Computed values

Formula	Symmetry	Theory	ΔH_f [eV/atom]
trigonal Bi2Ca4Te3Cl2	#164	optB86b-vdW	-1.61
tetragonal Ti2PbBaO6	#107	r²SCAN	-2.97
monoclinic MoP3	#11	r²SCAN	-0.31
monoclinic BeHf2Si	#11	r²SCAN	-0.66
trigonal TaHS	#164	r²SCAN	-0.75
trigonal YAgTe2	#156	r²SCAN	-1.08
rhombohedral ZnAgBaNa	#160	r²SCAN	-0.09
rhombohedral SnHgNi3S2	#166	r²SCAN	-0.34